{"compound": "P at the Σ3 (110) twist grain boundary in bcc Mo", "system": "one solute atom per 0.84 nm²", "method": "r²SCAN", "remark": "not checked against measurements", "E_seg^FS (substitutional site in bulk Mo → most stable site on either fracture surface, negative = bound) [eV]": -2.46}